Simulation summary

- VTiMnSe4 (Cm, No. 8), up-up-down-down magnetic structure: PBEsol density of states within about 0.4 eV of the Fermi level 0.707 states/eV per atom, largest spin moment on one atom 3.471 μB, energy relative to the parallel start -10.41 meV per Mn atom
- Pd3LiSr3 (Cmcm, No. 63): LDA density of states within about 0.4 eV of the Fermi level 0.416 states/eV per atom
- Cu7ScO12 (Im-3, No. 204), using the YCu7O12 cell parameters: SG4 density of states within about 0.4 eV of the Fermi level 0.449 states/eV per atom
- VO (F-43m): LDA (remark: not the ground state) density of states within about 0.4 eV of the Fermi level 1.036 states/eV per atom, spin polarisation near the Fermi level 54.73 %, largest spin moment on one atom 1.520 μB
- Y7LuC3N (R3m): HSE06 density of states within about 0.4 eV of the Fermi level 0.472 states/eV per atom
- ZnNiPt2 (Pmmm, No. 47), ferromagnetic (010) planes stacked antiferromagnetically: PBEsol density of states within about 0.4 eV of the Fermi level 1.105 states/eV per atom, largest spin moment on one atom 0.608 μB, energy relative to the ferromagnetic start 9.21 meV per Ni atom
- PtNi2Al3 (P4/mmm), on the lattice of MnNi2Al3: LDA density of states within about 0.4 eV of the Fermi level 0.407 states/eV per atom
- Bi2SnHg (Fm-3m, No. 225): HSE06 density of states within about 0.4 eV of the Fermi level 0.497 states/eV per atom
- Hf3YN4 (P63/mmc, No. 194): r2SCAN+SOC density of states within about 0.4 eV of the Fermi level 0.277 states/eV per atom
- HgCuAgGeSe4 (Ama2, No. 40), +2.4% [100] uniaxial strain: r2SCAN density of states within about 0.4 eV of the Fermi level 0.417 states/eV per atom, energy relative to the unstrained cell 1.689 meV/atom, uniaxial stress, positive in tension 0.971 GPa
- Sc4Mn4PbSi3 (I4mm), spins alternating (101) planes: r2SCAN density of states within about 0.4 eV of the Fermi level 0.649 states/eV per atom, largest spin moment on one atom 2.341 μB
- Sn4CuAuPd2 (P-31m, No. 162): r2SCAN density of states within about 0.4 eV of the Fermi level 0.351 states/eV per atom, energy relative to the P-3m1 order 10.23 meV/atom
- Pt4Zr2HfGe4 (Immm, No. 71), using the HfZr2Ni4Ge4 cell parameters: r2SCAN+rVV10 density of states within about 0.4 eV of the Fermi level 0.244 states/eV per atom
- TaTi3C3 (Cmcm, No. 63): PBEsol density of states within about 0.4 eV of the Fermi level 0.359 states/eV per atom, shear modulus (Hill average) 145.9 GPa, Young's modulus (Hill average) 363.7 GPa, Poisson's ratio (Hill average) 0.246, longitudinal speed of sound in a polycrystal 7.590 km/s, transverse speed of sound in a polycrystal 4.404 km/s
- NiCr5Te8 (P2/m, No. 10), (001) in-plane biaxial strain of -0.5%: PBEsol density of states within about 0.4 eV of the Fermi level 0.510 states/eV per atom, spin polarisation near the Fermi level 35.44 %, largest spin moment on one atom 2.990 μB, energy relative to the unstrained cell 0.379 meV/atom, mean in-plane stress, positive in tension -0.483 GPa
- Pd4S (P-421c, No. 114): AM05 density of states within about 0.4 eV of the Fermi level 0.600 states/eV per atom
- AlMo5Nb6 (Immm, No. 71): PBEsol density of states within about 0.4 eV of the Fermi level 0.644 states/eV per atom
- HfFeRhIn (P42/mmc): SOGGA density of states within about 0.4 eV of the Fermi level 0.595 states/eV per atom
- Zr3SnSe6Te2 (P3m1, No. 156), under 4.5 GPa pressure: LDA+SOC density of states within about 0.4 eV of the Fermi level 0.286 states/eV per atom
- NbSe2 (P63mc, No. 186): LDA density of states within about 0.4 eV of the Fermi level 0.740 states/eV per atom
- TaTiV2Pd12 (I4/mmm): LDA density of states within about 0.4 eV of the Fermi level 0.778 states/eV per atom, largest spin moment on one atom 1.546 μB
- U4B3C5 (Pmm2, No. 25), +3.6% [100] uniaxial strain: rVV10+SOC density of states within about 0.4 eV of the Fermi level 1.423 states/eV per atom
- Ta6ZrC7 (C2/m, No. 12): SCAN density of states within about 0.4 eV of the Fermi level 0.284 states/eV per atom
- Al3GaInO8 (Cm, No. 8): WC (remark: doubtful: the average over energy may be far from the value at the Fermi level itself, and can even change the other way) density of states within about 0.4 eV of the Fermi level 0.424 states/eV per atom
- AlZnAg2Te4 (C2, No. 5): LDA density of states within about 0.4 eV of the Fermi level 0.515 states/eV per atom
- SnNbZr2S8 (P2/m, No. 10): HSE06+D3(BJ) density of states within about 0.4 eV of the Fermi level 0.185 states/eV per atom
- NbHfTe4 (P-3m1, No. 164): HSE03 density of states within about 0.4 eV of the Fermi level 0.389 states/eV per atom
- CaRhAs (P213), at 6 GPa: vdW-DF-cx density of states within about 0.4 eV of the Fermi level 0.331 states/eV per atom
- Al11Cr4 (P-1, No. 2), under 12 GPa pressure: PBEsol (remark: doubtful: the cells may differ in a second way, such as a distortion that only some of them made, so their differences needn't come from the stated change) density of states within about 0.4 eV of the Fermi level 0.508 states/eV per atom, largest spin moment on one atom 0.000 μB
- Pd4SrO8 (R-3m, No. 166), (0001) in-plane biaxial strain of +1.5%: AM05 (remark: doubtful: the average over energy may be far from the value at the Fermi level itself, and can even change the other way) density of states within about 0.4 eV of the Fermi level 0.771 states/eV per atom
- VS2 (P63/mmc, No. 194), using the NbS2 cell parameters: r2SCAN+D3(BJ) density of states within about 0.4 eV of the Fermi level 0.401 states/eV per atom, spin polarisation near the Fermi level 70.91 %, largest spin moment on one atom 1.195 μB
- Al4CoU (P-62m, No. 189), +3% [0001] uniaxial strain: PBEsol density of states within about 0.4 eV of the Fermi level 1.176 states/eV per atom, spin polarisation near the Fermi level 46.46 %, largest spin moment on one atom 1.442 μB, energy relative to the unstrained cell 7.432 meV/atom, uniaxial stress, positive in tension 4.942 GPa